Crystal	Space group	Case	Functional	Result
BaMgF2Cl2	R-3m	-	PET-MAD-S 1.6 (machine-learned potential)	enthalpy of formation -2.75 eV atom⁻¹
Ba2ZrTiO6	Fm-3m	5 GPa	GGA-PBE	static k value 100.6